Calculated properties

Within TASK on r²SCAN geometries, 3C-SiC:Mn (F-43m, [Mn] = 1.5×10²¹ cm⁻³, 3.12% of C sites) (neutral-dopant supercell, cell held at the pristine r2SCAN lattice, mirror-only site symmetry, spin-orbit coupling omitted) (remark: not checked against measurements; another form is close in energy, and other methods may prefer it) is found to have a theoretical Ē_IB,maj − E_VBM of the lowest in-gap impurity band of 0.66 eV, a theoretical bottom of the lowest majority-spin impurity band in the gap, above the valence band edge of 0.44 eV, a theoretical majority-spin lowest impurity band in the gap, top above the valence band maximum of 0.85 eV, an occupancy of the lowest majority-spin impurity band in the band gap of 100 %, a Mn contribution to the lowest impurity band within the band gap, majority-spin channel of 69 % and a percentage of the lowest majority-spin in-gap impurity band on the neighbors of Mn of 5 %.